Calculated properties

When Al8Ni4Zr (I4/mmm) is calculated with r2SCAN, the formation energy is -0.6 eV atom⁻¹.

When Zn3Y3Si2 (Cmcm) is calculated with r2SCAN, the color coordinate L* is 75, the a* coordinate in CIELAB color space is 0.00, the b* value is 8 and the colour coordinate C* (CIELAB) is 8.

When Rb2WF6 (P-3m1) is calculated with r2SCAN+U, the net magnetic moment μ is 0.2 μB/atom.

We ran r2SCAN+rVV10 on C11H11Cl2N3O3 (P-1) and found that its formation energy is -0.3 eV atom⁻¹.

When LaPd2SnBi (P4/nmm) is calculated with r2SCAN, the Bi 6p partial density of states at the Fermi level per eV per Bi atom is 0.38.

When KNb3O8 (Pmmn) is calculated with r2SCAN shifted to the HSE06 gap, the index of refraction along a at a wavelength of 589 nm is 1.98, the real part of the refractive index for E ∥ b at 589 nm is 2.08 and the real part of the refractive index for E ∥ c at 589 nm is 1.99.

We ran r2SCAN on RhCr4Ta5 (P4/mmm) and found that its unscreened free-electron (Drude) plasma energy is 4.07 eV, its lowest of the three principal unscreened plasma energies is 2.95 eV, its energy of the lowest plasmon mode is 22.37 eV, its solar absorptance αs (opaque) is 41 %, its visible transmittance T_vis at a film thickness of 10 nm is 16 % and its width of the photon-energy range with hyperbolic dispersion is 0.00 eV.

We ran r2SCAN on NbNaSe2 (P63/mmc) and found that its m* of holes parallel to the (001) plane is 0.87 m_0 and its c-axis hole effective mass is 0.57 m_0.

We ran r2SCAN on K2Ag2US4 (C2/m) and found that its average electron effective mass is 3.60 m_0.

When RhY2As2 (P63/mmc) is calculated with r2SCAN, the crystal density is 6.51 g cm⁻³.

When SnInPd4Ba2 (P-3m1) is calculated with r2SCAN, the N(EF) including spin-orbit coupling is 0.46 per eV per atom.

When low-temperature Ru2Ge3 is calculated with r2SCAN, the average electron effective mass is 1.90 m_0.

We ran r2SCAN on AgYSi (P-62m) and found that its R(450 nm) is 48 %, its R(550 nm) is 47 %, its R(633 nm) is 46 % and its R(650 nm) is 47 %.

We ran r2SCAN on IrFe (Pnma) and found that its dNN(Fe–Ir) is 2.61 Å.

We ran r2SCAN on NpLiF5 (C2/c) and found that its dNN(Li–F) is 1.85 Å and its dNN(Np–F) is 2.13 Å.

When Cs3YBi2 (Ibam) is calculated with r2SCAN+rVV10, the average partial charge on cesium by Bader partitioning is 0.68 e, the average partial charge on yttrium by Bader partitioning is 1.61 e and the average partial charge on bismuth by Bader partitioning is -1.83 e.

When EuNiB3O7 (Cmme) is calculated with r2SCAN+U, the average volume per atom is 9 Å³ per atom.

When Sn2PdMg8 (Immm) is calculated with r2SCAN, the R(450 nm) is 73 %, the R(550 nm) is 72 %, the R(633 nm) is 69 % and the R(650 nm) is 69 %.

When C2H10F10N2Np2 (C2/c) is calculated with r2SCAN+rVV10, the volume magnetization μ0M is 0.29 T.

When CrYO3 (R-3c) is calculated with r2SCAN+U shifted to the HSE06 gap, the refractive index at 589 nm (E ⊥ c) is 2.18 and the real part of the refractive index for E ∥ c at 589 nm is 2.10.

When Bi3Sr2 (Immm) is calculated with r2SCAN+rVV10, the Vzz(Sr) is 1.90 ×10²¹ V/m², the EFG asymmetry parameter η at the Sr site is 0.21, the modulus of the strontium nuclear quadrupole coupling e²Qq/h is 14.0 MHz and the position of the highest-frequency peak in the strontium NQR spectrum is 2.33 MHz.

When GaKH4 (Pnma) is calculated with r2SCAN, the rate of change of the band gap with pressure is 17.1 meV/GPa, the computed band gap volume deformation potential is -0.23 eV, the computed volume deformation potential of the minimum direct band gap is -1.09 eV and the bulk modulus B is 13.4 GPa.

When CoMg3Sc3 (Fd-3m) is calculated with r2SCAN, the number of 3d electrons per scandium atom in filled states is 1.9, the mean energy of the filled scandium 3d states measured from the Fermi level is -1.39 eV, the number of 3d electrons per cobalt atom in filled states is 8.0 and the mean energy of the filled cobalt 3d states measured from the Fermi level is -1.89 eV.

When PaMnPb2S5 (Cmc21) is calculated with r2SCAN, the Vzz(Mn) is 4.23 ×10²¹ V/m², the EFG asymmetry parameter η at the Mn site is 0.67, the modulus of the manganese nuclear quadrupole coupling e²Qq/h is 33.8 MHz and the position of the highest-frequency peak in the manganese NQR spectrum is 9.44 MHz.